Calculated properties

| Formula | Symmetry | Case | Theory | Remark | Result |
|---|---|---|---|---|---|
| SiGe$_{5}$O$_{12}$ | Cm, No. 8 | - | PBEsol | - | electron band mass 0.45 mₑ |
| W$_{3}$B$_{2}$ | P4/mbm, No. 127 | - | PET-MAD-S 1.6 (machine-learned potential) | - | formation energy per atom -0.28 eV/atom |
| Cd$_{3}$Zn$_{2}$S$_{3}$Se$_{2}$ | Imm2, No. 44 | - | HSE06 | - | lattice parameter along the a axis 4.077 Å; b-axis lattice constant 4.096 Å; cell parameter along the c axis 29.26 Å; ρ 4.907 g/cm3; mean nearest-neighbor separation 2.477 Å; minimum nearest-neighbour distance 2.390 Å |
| RbHgBiBr6 | P312 | (11-20) surface, 3.7 Å film | HSE06 | - | electron affinity χ 3.20 eV |
| TaGeTe$_{4}$ | Cmc2$_{1}$, No. 36 | - | r2SCAN+D3(BJ) | - | lattice parameter along the a axis 3.828 Å; b-axis lattice constant 16.20 Å; cell parameter along the c axis 10.89 Å; ρ 7.511 g/cm3; mean nearest-neighbor separation 2.754 Å; average interlayer spacing 8.100 Å |
| ZrTiN | C2/m | (010) surface, 6.3 Å film | HSEsol | - | near-Fermi-level density of states (DOS, window half-width ≈ 0.2 eV) 0.586 states/eV per atom |
| (010) PbCd$_{2}$ZnSe$_{4}$ surface | Cm, No. 8 | d$_{slab}$ = 6.4 Å | r2SCAN | - | γ$_{surf}$ 0.24 J/m² |
| (110) Sr$_{3}$Mg$_{2}$Au$_{3}$Sn surface | Amm2, No. 38 | d$_{slab}$ = 8.2 Å | r2SCAN | - | near-Fermi-level density of states (DOS, window half-width ≈ 0.2 eV) 0.498 states/eV per atom |
| (100) Co$_{5}$Cu$_{2}$ surface | Immm, No. 71 | d$_{slab}$ = 6.2 Å | r2SCAN | - | mean nearest-neighbor separation 2.376 Å; film thickness measured between the outermost atomic centers 4.902 Å; minimum nearest-neighbour distance 2.272 Å |
| SrMg$_{9}$Y$_{2}$ | R-3m, No. 166 | - | HSE06 | - | near-Fermi-level density of states (DOS, window half-width ≈ 0.4 eV) 0.649 states/eV per atom |
| (100) CaInAs surface | P4/nmm, No. 129 | d$_{slab}$ = 12.5 Å | HSE06 | - | near-Fermi-level density of states (DOS, window half-width ≈ 0.2 eV) 0.249 states/eV per atom |
| ScHf$_{2}$Zr$_{4}$ | R-3m, No. 166 | - | BEEF-vdW | - | near-Fermi-level density of states (DOS, window half-width ≈ 0.2 eV) 1.082 states/eV per atom |
| (100) IrBiS surface | Pca2$_{1}$, No. 29 | d$_{slab}$ = 12.3 Å | MVS | - | calculated min. direct gap 0.591 eV |
| La3ZnO | Imma | neutral La vacancy (13-fold site), 30-atom cell | HSE06 | doubtful: a label or description may not fit the structure that was computed | near-Fermi-level density of states (DOS, window half-width ≈ 0.4 eV) 0.552 states/eV per atom |
| demicheleite-(Cl) (bismuth thiochloride) | Pnma, No. 62 | Ge substituting for Bi, 1 of 8 replaced | N12-SX | - | calculated occupied-unoccupied gap 1.327 eV; net magnetic moment of the simulation cell (spin only) 1 μ_B; maximum site-projected spin moment 0.313 μ_B |
| Sr2MgIr4Sn3 | P-4m2 | Al substituting for Sn (5-fold site), 8.33% Al | PBEsol | - | near-Fermi-level density of states (DOS, window half-width ≈ 0.4 eV) 0.411 states/eV per atom |